Computed values

ordered Mg₀.₄Cd₀.₆Se₀.₆Te₀.₄ (R3m), -2.4% [0001] uniaxial strain by DFT (r2SCAN) => energy relative to the unstrained cell 3.061 meV/atom, uniaxial stress, positive in tension -1.320 GPa
ordered Mg₀.₅Hg₀.₅O (R3̄m), uniaxial ε_[0001] = +2.4%, ε⊥ = 0 by DFT (r2SCAN) => energy relative to the unstrained cell 9.821 meV/atom, uniaxial stress, positive in tension 9.986 GPa
antifluorite lithium telluride (Fm3̄m), under biaxial strain of -0.5% in the (001) plane by SevenNet-0 (machine-learned potential) => energy relative to the unstrained cell 0.146 meV/atom, mean in-plane stress, positive in tension -0.203 GPa
Cs₃F₂Br (P3̄m1), -4.5% (101̄0) biaxial strain, out-of-plane dimension fixed by DFT (r2SCAN) => energy relative to the unstrained cell 21.89 meV/atom, mean in-plane stress, positive in tension -2.674 GPa